an orthorhombic SrAu2In2(113) slab (space group Pnma) was studied in DFT (r2SCAN), where its work function equals 3.7 eV.